Simulation summary

compound; symmetry; system; method; remark; result
coherent epitaxial Mg layer on the clean TiN(111) surface with Ti as the outermost substrate layer; -; -; RPBE; "the same calculation in r2SCAN+rVV10 missed its lab check on wetting; the slab's magnetism may be an artefact"; "energy per atom to add monolayer 1 from the unstrained bulk metal (negative if it wets) -0.51 eV; energy per atom to add monolayer 2 from the unstrained bulk metal -0.02 eV; energy per atom to add monolayer 3 from the unstrained bulk metal 0.04 eV; change in surface energy from the first monolayer, against the bulk metal -1.05 J/m²; binding energy per atom of the first monolayer against free atoms (positive if bound) 1.84 eV"
non-crystalline Al₂O₃ with 7.2 surface OH groups per square nanometer; -; "reaction [C2H5S]* + Mo(CO)6 → [C2H5S]Mo(CO)5* + CO at a full inhibitor layer of ethanethiol (bound by EtSH + OH* → C2H5S* + H2O; 4.5 per nm²), less one molecule per cell,, lateral cell area 1.11 nm², under 10 Pa of gas"; transition-state theory on HSE06-D3(BJ)//r2SCAN+rVV10; "not checked against measurements; one patch of a glass that a learned potential made; the slab has a lower form; with estimated vibrations"; "Arrhenius activation energy of the reaction from the adsorbed state (250 °C) 1.30 eV; log10 of the rate constant of the reaction from the adsorbed state in s⁻¹ (250 °C) 0.1; log10 of the reverse rate constant in s⁻¹ (250 °C) 5.7; log10 of the reaction probability per collision (250 °C) -10.2"
amorphous Si₃N₄ with surface densities of 4.3 NH₂ and 4.3 NH per nm²; -; "reaction [C2H3O2]* + MoO2Br2 → Br* + [C2H3O2]MoO2Br at a full inhibitor layer of acetic acid (bound by AcOH + NH2* → C2H3O2* + NH3; 4.3 per nm²), in-plane cell area 1.16 nm²"; HSE06-D3(BJ)//r2SCAN+rVV10; "not checked against measurements; its edge-sharing tetrahedra may be unusually reactive; one patch of a glass that a learned potential made; the separated products may be too high; the slab has a lower form"; reaction energy (from the separated reactants to the separated products) 0.56 eV
Pca2_1 HfO₂ (010) slab in vacuum (6 cation layers); -; polar axis along c, in-plane lattice parameters relaxed, areas refer to the as-cut cell, clean surfaces; r2SCAN+rVV10; not checked against measurements; "polar displacement in the film's middle as a share of the bulk's (along the bulk's direction) 105 %; polar displacement of the cations relative to the anions in the film's middle (in-plane magnitude) 0.303 Å; polar displacement of the cations relative to the anions in the film's middle (out-of-plane magnitude) 0.000 Å"
Mo(110) (clean surface); -; ordered monolayer of the thiol C12H26S (R-SH → RS* + ½ H2, R = dodecyl), areal density 4.77 nm⁻², 1-molecule supercell; optB88-vdW on rev-vdW-DF2 geometries; "not checked against measurements; noisy by about 0.05 eV"; work function of the uncoated surface 4.85 eV
amorphous indium gallium oxide with an atomic In:Ga ratio of 2:1; -; "Ga atom (bonded to 4 O; 3.94 Å from the defect) at an O vacancy holding two H (charge 0; as two H on metals; the missing O was bonded to 3 In and 1 Ga; nearest metals Ga at 1.9 Å, In at 2.2 Å, In at 2.3 Å, In at 2.5 Å and In at 3.4 Å)"; HSE06 on r2SCAN geometries; "such values missed their lab check; a learned potential made the glass"; quadrupole coupling C_Q of ⁷¹Ga 15.8 MHz
H loss from CHCHCCHC* to give CHCCCHC* and H* on Si-terminated C49-TiSi₂(021) (a axis shortest, b axis longest); -; -; rev-vdW-DF2; the saddle has no imaginary mode on a rigid slab; "C-H distance in the transition state (breaking bond) 2.62 Å; net Bader charge on the adsorbate in the transition state -3.28 e; zero-point correction to the forward barrier -0.20 eV"
AlN(0001), with NH2 on three in four of the top Al atoms and NH3 on the rest; -; reaction N-H* + Mo(NtBu)2(NMe2)2 → N-Mo(NtBu)(NHtBu)(NMe2)2* (Mo(NtBu)2(NMe2)2 = bis(tert-butylimido)bis(dimethylamido)molybdenum), 1.00 nm² cell; HSE06-D3(BJ)//r2SCAN+rVV10; "not checked against measurements; the polar slab has an unscreened field"; reaction energy (from the separated reactants to the adsorbed products, with the surface annealed) 0.77 eV
gaseous ReI3; -; name: rhenium triiodide; ωB97X-D3(BJ); -; "Hirshfeld charge on the Re atom 0.26 e; least positive Hirshfeld charge on one I atom -0.09 e; most positive Hirshfeld charge on one I atom -0.08 e; Hirshfeld spin population on the Re atom 3.32; lowest Hirshfeld spin population on one I atom 0.19; highest Hirshfeld spin population on one I atom 0.24"
rutile TiO₂ codoped with 1 Al_Ti and 1 Sb_Ti per 16 f.u.; -; lowest arrangement found, stress-free, space group Fmm2, the ideal rutile cell's axes a ≤ b; DFT-LDA; "the same calculation in r2SCAN+rVV10 missed its lab check; the cell is polar, so this may be a frozen ferroelectric's response; undoped rutile TiO2 comes out much too soft"; "soft-mode frequency along a 71 cm-1; soft-mode frequency along b 71 cm-1; soft-mode frequency along c 86 cm-1; soft-mode share of the ionic permittivity along a 0.17; soft-mode share of the ionic permittivity along b 0.17; soft-mode share of the ionic permittivity along c 0.19"
tetragonal (P42/nmc) ZrO2 with Mg on 6.25% of the cation sites and compensating vacancies on 3.12% of the O sites; -; stress-free, one quasi-random Zr30Mg2O62 cell; DFT (PBEsol); the same calculation in r2SCAN+rVV10 missed its lab check; "mean static permittivity (at fixed strain) 43.9; lowest principal static permittivity (at fixed strain) 22.3; middle principal static permittivity (at fixed strain) 52.2; highest principal static permittivity (at fixed strain) 57.3"
pristine m-ZrO₂(1̄11); -; ordered monolayer of the carboxylic acid C9H18O2 (R-COOH → RCOO* + H*, R = octyl, H* on a surface anion), areal density 4.51 nm⁻², 2-molecule supercell; rev-vdW-DF2; this kind of calculation missed its lab check; monolayer thickness (from the uncoated surface's top atom to the molecules', not counting H) 9.4 Å
amorphous SiO2 with 4.1 OH per nm²; -; etch step (*O)3SiF + PF5(g) → (*O)2SiF2 + *OPF4 (PF5 breaking the Si-O back bond), at the Si that starts bonded to F at 1.56, O at 1.61, O at 1.62 and O at 1.63 Å, whose 1.61 Å bond breaks, 1.45 nm² cell; HSE06-D3(BJ)//r2SCAN+rVV10; "r2SCAN+rVV10 missed its lab check on barriers; one patch of a glass that a learned potential made; one site of one small amorphous model; the surface is metastable, as it has a lower form"; "activation barrier (from the adsorbed state) 1.39 eV; transition-state energy (relative to the separated reactants) 0.69 eV; reverse barrier 0.78 eV; overall barrier (largest rise from any state to a later one) 1.39 eV"
gaseous SnCl3I⁺; -; doublet, cation of: trichloroiodotin; ωB97X-D3(BJ); -; "shortest Sn-Cl distance (center to ligand) 2.241 Å; longest Sn-Cl distance (center to ligand) 2.253 Å; Sn-I distance 2.803 Å; smallest Cl-Sn-Cl angle 116 degrees; largest Cl-Sn-Cl angle 117 degrees; smallest Cl-Sn-I angle 93 degrees"
amorphous indium gallium zinc oxide with an atomic ratio of In:Ga:Zn = 10:1:1; -; "O atom (neighbours Ga at 1.90 Å (which has 4 O), In at 2.09 Å (5 O), In at 2.29 Å (6 O), In at 2.29 Å (4 O); 2.69 Å from the defect) at an O vacancy (charge 0; the missing O was bonded to 3 In; nearest metals In at 2.0 Å, In at 2.1 Å, In at 2.3 Å, In at 2.9 Å and Zn at 3.2 Å), spectrum broadened by 1 eV, photon energies calibrated using the experimental ZnO peak"; LAK with a full core hole on r2SCAN geometries; "not checked against measurements; a learned potential made the glass; it may ionize in a larger cell"; "peak cross-section of the O K-edge absorption (1st of 3 peaks) 0.65 Mb; peak cross-section of the O K-edge absorption (2nd of 3 peaks) 0.84 Mb; peak cross-section of the O K-edge absorption (3rd of 3 peaks) 0.78 Mb"
Si(110) with H termination away from the reaction site; -; reaction Si2H6(g) → Si2H5* + H* (dissociative adsorption) at two top atoms that surface each other across a trough (bare Si and bare Si), in-plane supercell area 1.25 nm²; RPBE//r2SCAN+rVV10; "r2SCAN+rVV10 missed its lab check on barriers; a barrierless path may exist"; "activation barrier (from the adsorbed state) 0.28 eV; transition-state energy (relative to the separated reactants) 0.45 eV; reverse barrier 2.22 eV; overall barrier (largest rise from any state to a later one) 0.45 eV"
bare Cu(111); -; N atom (bonded to H and 2 C) of intact adsorbed imidazole, coverage 1.14 per nm²; RPBE ΔSCF on r2SCAN+rVV10 geometries; "its lab check passed, but had no case like this; the hole is probably overscreened in this small cell; a charge-transfer final state, so the main line may lie higher"; core-level N 1s binding energy (from the Fermi level, calibrated to one measured line) 401.62 eV
MgSiO₃ in the amorphous state; -; reaction Si-O + H2O → Si-OH + H-O of one molecule with one Si-O bond, at one 1.6 Å bond picked for a low transition state, with the attacked Si bonded to 4 O, and the leaving O to 1 Si and 3 Mg at angles of 116°, 118° and 139° to the bond, with the molecule beside it, before it reacts; r2SCAN+rVV10; "a learned potential made the glass; other bonds change too"; "Bader charge of the attacked Si 3.22 e; Bader charge of the leaving O -1.64 e; Bader charge of the molecule's O -1.37 e; Bader charge of the transferred H 0.66 e"
t-phase (P42/nmc) ZrO₂ with Si dopants on 3.12% of cation sites and non-charge-compensating vacancies on 3.12% of O sites; -; no applied stress, one SQS realization with cell contents Zr₃₁SiO₆₂; r2SCAN meta-GGA; the same calculation in r2SCAN+rVV10 missed its lab check; "mean static permittivity (at fixed strain) 45.2; lowest principal static permittivity (at fixed strain) 20.5; middle principal static permittivity (at fixed strain) 57.0; highest principal static permittivity (at fixed strain) 58.1"
YAG (Y3Al5O12); Ia-3d; interstitial Ti; HSE06 hybrid DFT; "a lower state may be missing; a further charge may be stable; this method missed its lab check"; highest stable charge 4 e
SiH₃Cl* dissociation to SiH₃* + Cl* on Si-terminated PtSi(011) (cell axes ordered b < a < c); -; -; optB88-vdW//rev-vdW-DF2; the same calculation in rev-vdW-DF2 missed its lab check; "activation barrier from the adsorbed reactant 0.51 eV; energy of the transition state relative to the gas-phase reactant 0.11 eV"
wurtzite GaN with 8.33% B on the cation sublattice; -; film orientation (0001), +2% biaxial strain, single quasi-random Ga₄₄B₄N₄₈ supercell, lowest unconstrained path located for switching 48 formula units; DFT-LDA; not checked against measurements; switching barrier 107.1 meV per formula unit
C₃-back-bonded Si dangling bond near the polar-face interfaces of nitrided SiO₂ with 4H-SiC; -; 0.7 Å into the 4H-SiC from interface 1, the Si face, (0001), of 4H-SiC against nitrided SiO2, total charge +1, reaction: Si-H + H on an anion → bare Si + H2; r2SCAN meta-GGA; "one path at one site in one model; only H's modes are counted; the same calculation in HSE06 missed its lab check"; "zero-point correction to the forward barrier (with hydrogen) -0.156 eV; zero-point correction to the forward barrier (with deuterium) -0.110 eV; zero-point correction to the reverse barrier (with hydrogen) 0.013 eV; zero-point correction to the reverse barrier (with deuterium) 0.009 eV; zero-point correction to the reaction energy (with hydrogen) -0.169 eV; zero-point correction to the reaction energy (with deuterium) -0.120 eV"
magnesium monoxide; -; complex formed by Mg-site Na and an O vacancy, charge-state-specific ground-state geometry; HSE06 hybrid DFT; not checked against measurements; "transition level above valence band (0/-1) 4.43 eV; pressure coefficient of the transition level's height above the valence band (0/-1) 10 meV/GPa; pressure coefficient of the transition level's depth below the conduction band (0/-1) 55 meV/GPa"
hafnium zirconate; #7; complex formed by O-site N and O-site N, polar orthorhombic phase, Hf and Zr in alternate (001) planes, charge +4, at a 4-fold site of O, C1 symmetry, atom: one of the defect's two N, with 1 N, 2 Hf and 1 Zr as neighbours; r2SCAN meta-GGA; -; "on-site force constant (stiffest axis, with all other atoms held) 129.2 eV/Å²; on-site force constant (middle axis, with all other atoms held) 8.34 eV/Å²; on-site force constant (softest axis, with all other atoms held) 3.14 eV/Å²"
O vacancy near the amorphous HfO₂/amorphous In₃GaZn₂O₈ interface; -; 0.5 Å deep in a-In₃GaZn₂O₈, measured from interface 1; HISS; "one site in one model; shallow levels aren't counted; a lower structure may be missing"; "stable charge with the Fermi level at the VBM of amorphous In3GaZn2O8 2 e; stable charge with the Fermi level at the CBM of amorphous In3GaZn2O8 0.00 e"
amorphous indium gallium zinc oxide with an atomic ratio of In:Ga:Zn = 1:2:1; -; "Ga atom (bonded to 5 O; 2.75 Å from the defect) at interstitial H (charge -1; as H on metal; nearest metals Ga at 1.6 Å, Zn at 2.1 Å, Ga at 2.7 Å, Ga at 3.1 Å and Ga at 3.2 Å)"; LAK on r2SCAN geometries; "such values missed their lab check; a learned potential made the glass; usually not the lowest form at this charge; includes a lasting rearrangement of the glass"; quadrupole coupling C_Q of ⁷¹Ga -15.9 MHz
pristine RuAl (110) facet; -; Al atom (bonded to 2 C and Cl, and to 2 Ru and Al of the surface) of intact adsorbed AlMe2Cl, surface coverage 1.00 nm⁻²; r2SCAN ΔSCF on r2SCAN+rVV10 geometries; "its lab check passed, but had no case like this; at best metastable, as a reacted form is lower"; "core-level Al 2p3/2 binding-energy shift (relative to the substrate's own line) 1.32 eV; initial-state part of the Al 2p3/2 shift (relative to the substrate's own line) 0.81 eV; final-state (screening) part of the Al 2p3/2 shift (relative to the substrate's own line) 0.51 eV"
gaseous TeF2⁻; -; doublet, anion of: tellurium difluoride; ωB97X-D3(BJ); -; "Te-F distance (center to ligand) 2.091 Å; F-Te-F angle 180 degrees"
GaTaNi₂; #225; DFT-r2SCAN optimised crystal structure; r2SCAN meta-GGA; the lattice has imaginary phonons at 295 K in one or more functionals; mean Fermi velocity 4.41 ×10⁵ m/s
gas-phase reaction SiMe3(OEt) → SiMe3(OH) + C2H4; -; -; transition-state theory on PBE0-D3(BJ); not checked against measurements; "log10 of the high-pressure rate constant in s⁻¹ (200 °C) -15.7; log10 of the high-pressure rate constant in s⁻¹ (300 °C) -10.6; log10 of the high-pressure rate constant in s⁻¹ (400 °C) -6.9"
aluminium antimonide; -; W at an interstitial site; G₀W₀@r2SCAN + r2SCAN+rVV10 relaxation energies; "a lower state may be missing; spin-orbit coupling matters here, and is left out; less sure for a partly filled d or f shell; not converged with the cell's size; not checked against measurements"; transition level above valence band (+1/0) 0.69 eV